Q: What does r²SCAN give for ordered Rb0.75Na0.25I2 (Cm, no. 8)?
A: The E_form is -1.3 eV/atom.

Task: estimate the r2SCAN+SOC result for Bi3Mg4Cs (P4/mmm, no. 123).
Answer: E_form -0.5 eV/atom

Q: What does HSE06 give for ZrVW (Imma) (remark: doubtful: it includes the strain energy of another functional's geometry)?
A: The E_form is -0.1 eV/atom.

Task: estimate the LDA result for A15 AuNb3.
Answer: E_form -0.1 eV/atom